tetragonal RhPt<sub>2</sub>Zn<sub>4</sub> (I4/mmm) by rev-vdW-DF2 → D(E) averaged from about 0.4 eV below to about 0.4 eV above E<sub>F</sub> 0.294 states/eV per atom
triclinic Ta<sub>8</sub>Nb<sub>2</sub>C<sub>5</sub> (P-1), Ti incorporated on the Ta sublattice (site 1 of 4), 1 in 16 by HSE06 hybrid DFT → D(E) averaged from about 0.4 eV below to about 0.4 eV above E<sub>F</sub> 0.193 states/eV per atom
tetragonal Ta<sub>5</sub>WRu<sub>4</sub> (P4/mmm), (1 0 1) slab, 9.4 Å film by HSE06 hybrid DFT → D(E) averaged from about 0.2 eV below to about 0.2 eV above E<sub>F</sub> 0.447 states/eV per atom
trigonal LiTiTe<sub>2</sub> (P-3m1), (10-10) slab, 10.1 Å film by DFT-LDA → D(E) averaged from about 0.2 eV below to about 0.2 eV above E<sub>F</sub> 0.698 states/eV per atom, spin polarisation of the electronic states near the Fermi level 12.72 %, maximum atom-resolved spin moment 0.714 Bohr magnetons
rock-salt ZrN (Fm-3m), Pt substituting for Zr, 1 in 27 by r²SCAN+D3(BJ)-ATM (remark: doubtful) → substitutional energy 5.4 eV
tetragonal Rh<sub>3</sub>CuAl<sub>2</sub> (P4/mmm), Ga incorporated on the Al sublattice, 1 in 8 by r2SCAN meta-GGA → D(E) averaged from about 0.4 eV below to about 0.4 eV above E<sub>F</sub> 0.544 states/eV per atom
monoclinic Sc<sub>3</sub>SiS<sub>2</sub> (C2/m), In incorporated on the Sc sublattice (site 1 of 2), 1 in 15 by HSE06 hybrid DFT → substitutional energy 3.6 eV
RbKMnF6 (F-43m), (110) surface, 5.9 Å film by HSE06 hybrid DFT → valence band maximum below the vacuum level 9.6 eV
monoclinic ZrNbNiP (P2<sub>1</sub>/m), neutral vacancy on the Zr sublattice, 32-atom cell, from the pure elements by GGA-PBEsol → E<sub>form</sub> 4.3 eV
hexagonal Sc<sub>2</sub>MnNi<sub>3</sub> (P6<sub>3</sub>/mmc) by SCAN+rVV10 → net magnetic moment μ 0.6 μB/atom
trigonal HfZr<sub>2</sub>TiN<sub>4</sub> (P3m1), Ru incorporated on the Zr sublattice (site 2 of 2), 1 in 8 by r2SCAN meta-GGA → D(E) averaged from about 0.4 eV below to about 0.4 eV above E<sub>F</sub> 0.294 states/eV per atom
HfTiN (P3m1), (11-20) surface, 9.3 Å film by r²SCAN+SOC → calculated VBM–CBM gap 0.0 eV
tetragonal V<sub>3</sub>B<sub>2</sub> (P4/mbm), F incorporated on the B sublattice, 1 in 12 by r²SCAN+SOC → substitutional energy 0.9 eV
trigonal Ra<sub>4</sub>Mg<sub>4</sub>SbP<sub>3</sub>H<sub>4</sub> (P3m1) by GGA-PBEsol → electron band mass 0.36 mₑ
orthorhombic Mg<sub>2</sub>CuGa<sub>8</sub> (Cmmm), Sn incorporated on the Ga sublattice (site 2 of 3), 1 in 24 by r2SCAN meta-GGA → unit cell dimension a 5.914 Å, unit-cell edge length b 6.077 Å, unit cell dimension c 10.81 Å, average bond length at the dopant site (12 nearest neighbors) 3.038 Å, relative change in mean atomic volume 2.011 %
VNi5As (P4/mmm) by HSE06 hybrid DFT → D(E) averaged from about 0.4 eV below to about 0.4 eV above E<sub>F</sub> 0.298 states/eV per atom, spin polarisation of the electronic states near the Fermi level 43.48 %, maximum atom-resolved spin moment 1.584 Bohr magnetons